First-principles data

r2SCAN meta-GGA run on Zn2TcO4 (Imm2) finished: formation energy = -1.63 eV/atom
r2SCAN meta-GGA run on Cu3Mn3O8 (R-3m) finished: formation energy = -1.51 eV/atom
r2SCAN meta-GGA run on VMnSi4 (P4/mmm) finished: formation energy = -0.31 eV/atom
r2SCAN meta-GGA run on BaSrPtH6 (Pbam) finished: formation energy = -0.66 eV/atom
r2SCAN+U run on MnTiO4 (P-42_1m) finished: formation energy = -2.55 eV/atom
r2SCAN+D4 run on (PH4)(HF2) (P-421m) finished: formation energy = -0.86 eV/atom
DFT (PBE) run on LaPt2BeSi (P4/nmm) finished: formation energy = -0.93 eV/atom
r2SCAN meta-GGA run on AlVO4 (P2_1/c) finished: formation energy = -2.82 eV/atom
r2SCAN meta-GGA run on cubic double perovskite Ba2MgReO6 finished: formation energy = -2.71 eV/atom
HSEsol run on ordered KMg0.5Cd0.5As (Ibam) finished: formation energy = -0.65 eV/atom
r2SCAN meta-GGA run on NbSn13 (Amm2) finished: formation energy = 0.10 eV/atom
r2SCAN meta-GGA run on NaCdVO4 (Cmcm) finished: formation energy = -2.20 eV/atom
r2SCAN meta-GGA run on Ni3Be2Zn3 (P4/mmm) finished: formation energy = -0.29 eV/atom
r2SCAN meta-GGA run on Y2O(PO4)F (Cc) finished: formation energy = -3.52 eV/atom
r2SCAN meta-GGA run on Li6NbPS8 (F-43m) finished: formation energy = -1.19 eV/atom
r2SCAN meta-GGA run on Fe2ZnAl5 (Pnnm), spin-unpolarized finished: formation energy = -0.11 eV/atom
r2SCAN meta-GGA run on FeMo2O4(SO4)2 (P-1) finished: formation energy = -1.68 eV/atom
r2SCAN meta-GGA run on Li3Cu3O4 (Cmmm) finished: formation energy = -1.25 eV/atom
r2SCAN meta-GGA run on Ge2OsS2 (P21/c) finished: formation energy = -0.21 eV/atom
r2SCAN+rVV10 run on CI4 (I-42m) finished: formation energy = 0.55 eV/atom
r2SCAN meta-GGA run on K3CrH5 (P4/mmm) finished: formation energy = -0.12 eV/atom
r2SCAN+rVV10 run on CsAlI4 (I4_1/amd) finished: formation energy = -1.11 eV/atom
r2SCAN meta-GGA run on TbAuIn (P6_3mc) finished: formation energy = -0.80 eV/atom
r2SCAN meta-GGA run on Lu3Os8B6 (Fmmm) finished: formation energy = -0.41 eV/atom